Simulation summary

benzene adsorbed on bare monoclinic ZrO2(-111), coverage 0.75 per nm², intact; r2SCAN+rVV10; length of the shortest adsorbate-to-surface C-Zr bond 3.03 Å